Simulation summary

## LiSr₂OsO₆ in Fm3̄m, No. 225
DFT (r2SCAN) results
net moment: 0.10 μB/atom